First-principles data

orthorhombic ordered W0.25Mo0.75Te2 in #44 by rev-vdW-DF2 -> average volume per atom 25.4 Å3/atom